Pb3HgO3 (R-3)
functional: r2SCAN+rVV10
formation energy: -0.99 eV/atom

ScMg3Au12 (P4/mmm)
functional: r²SCAN
formation energy: -0.42 eV/atom

Ca3Ni3Ga8 (Immm)
functional: r²SCAN
formation energy: -0.47 eV/atom

Sc8CoIn3 (P63mc)
functional: r²SCAN
formation energy: -0.42 eV/atom

BaNb(BO3)2 (R-3)
functional: r²SCAN
formation energy: -2.84 eV/atom

LaMg2Pd4Al (R-3m)
functional: r²SCAN
formation energy: -0.75 eV/atom

BaIrCl6 (C2/c)
functional: r2SCAN+rVV10
formation energy: -1.57 eV/atom

La2Cu4AgGe3 (P-4m2)
functional: r²SCAN
formation energy: -0.48 eV/atom